Simulation summary

LDA predicts that ordered Cs0.75Na0.25Te (Immm) (remark: doubtful: it includes the strain energy of another functional's geometry) has an E_f of -0.78 eV per atom.

PBEsol gives SnZn4Se2Te3 (R3m) an E_f of -0.27 eV per atom.

SCAN predicts that ZrVSe4 (P2/m) (remark: doubtful: it includes the strain energy of another functional's geometry) has an E_f of -1.11 eV per atom.

r²SCAN predicts that Sr2Ca2Ga3GeN4 (Pm) (remark: doubtful: it includes the strain energy of another functional's geometry) has an E_f of -0.78 eV per atom.

PET-MAD-S 1.6 (machine-learned potential) predicts that Rb2NaNF6 (Fm-3m) has an E_f of -1.73 eV per atom.

PET-OMat-S (machine-learned potential) predicts that Ga4Al4P5As3 (P3m1) has an E_f of -0.46 eV per atom.

PBEsol gives V6CSb (R-3) an E_f of -0.15 eV per atom.

r²SCAN predicts that Ba2SrCaSe3S (C2/m) (ordered C2/m structure with 42% unlike-atom pairs) has an E_f of -2.36 eV per atom.

r²SCAN predicts that Ti8W (I4/mmm) has an E_f of 0.09 eV per atom.

PET-MAD-S 1.6 (machine-learned potential) gives RaCd2P2 (P-3m1) an E_f of -0.62 eV per atom.

PBEsol gives VCo2PdN (P4/mmm) an E_f of -0.33 eV per atom.

r2SCAN+rVV10 gives Zr2C3 (Cmcm) an E_f of -0.23 eV per atom.

N12 gives Zr4C2TeSe (P-6m2) an E_f of -1.10 eV per atom.

PBEsol predicts that MgAu2F8 (I422) has an E_f of -1.67 eV per atom.

MACE-MPA-0 (machine-learned potential) predicts that TiNbCo4Ag2 (P-4m2) has an E_f of 0.15 eV per atom.

TPSS gives Cd2Sn2PSb3 (C2) (remark: doubtful: it includes the strain energy of another functional's geometry) an E_f of -0.01 eV per atom.

SevenNet-l3i5 (machine-learned potential) predicts that TiFeAl (I4mm) (remark: doubtful: it relaxed to a cell whose proportions differ from the given one's by over 8%) has an E_f of -0.50 eV per atom.

PBEsol predicts that VIrGe (P-42m) has an E_f of -0.30 eV per atom.

When PbO2 (Pbcn) is measured, the formation enthalpy is -63.2 kcal/mol (α, 298 K). LDA gives scrutinyite (lead(IV) oxide) (remark: doubtful: it includes the strain energy of another functional's geometry) an E_f of -1.16 eV per atom.

PBEsol gives Eu4Sn3S2Te5 (Cm) an E_f of -1.15 eV per atom.

SevenNet-l3i5 (machine-learned potential) predicts that Ti3WCo2Ge3 (Amm2) has an E_f of -0.58 eV per atom.

r²SCAN gives C2H9N5O7 (P-1) (remark: doubtful: it includes the strain energy of another functional's geometry) an E_f of -0.26 eV per atom.

r²SCAN gives KAlTe2 (Immm) an E_f of -0.89 eV per atom.

HSE06 predicts that Ru4NiSi5 (C2/m) has an E_f of -0.64 eV per atom.

PBEsol gives Nb4FeIr3 (I4/mmm) an E_f of -0.36 eV per atom.

r2SCAN+rVV10 gives MnHg3Se4 (P-43m) an E_f of -0.38 eV per atom.

OFR2 gives ScCrB4 (Cmmm) an E_f of -0.70 eV per atom.

r2SCAN-L gives BaCoC2O6 (R-3m) (remark: doubtful: it includes the strain energy of another functional's geometry) an E_f of -1.78 eV per atom.

LDA predicts that Hf4O4TeS3 (I4mm) (remark: doubtful: it includes the strain energy of another functional's geometry) has an E_f of -2.71 eV per atom.

MS1 predicts that Ti4MoCu3 (P4/mmm) (remark: doubtful: it includes the strain energy of another functional's geometry) has an E_f of -0.14 eV per atom.

mBEEF predicts that Zr6CO2 (P-31m) has an E_f of -1.50 eV per atom.

PBEsol gives SrCu2O3 (Pmmn) an E_f of -1.39 eV per atom.